vdW-DF2 gives WOCl4 adsorbed on the Ru(0001)(2×2)-O surface with O in hcp hollows at 1/4 ML (intact molecule, surface coverage 0.99 nm^-2) (remark: at best metastable, as a reacted form is lower in r2SCAN+rVV10) a closest bonding distance of adsorbate W to surface O of 2.08 Å.